Q: What does DFT (r2SCAN) give for Al2InPAs2 (space group I-4m2, no. 119) (at a pressure of 0.5 GPa)?
A: The m_h* (harmonic average over directions) is 0.247 mₑ.

Task: estimate the mBJ result for GeHf5N8 (space group I-4, no. 82).
Answer: m_h* (harmonic average over directions) 1.721 mₑ

Q: What does DFT (PBE) give for InGa2AlO6 (space group Cm) (+2% uniaxial strain along [001])?
A: The m_h* (harmonic average over directions) is 2.992 mₑ, the strain energy is 2.830 meV/atom and the stress along the uniaxial loading direction (positive for tension) is 4.077 GPa.

Task: estimate the DFT (r2SCAN) result for ordered CdS0.6Se0.4 (space group Cm, no. 8) (under biaxial strain of -3% in the (001) plane).
Answer: m_h* (harmonic average over directions) 0.306 mₑ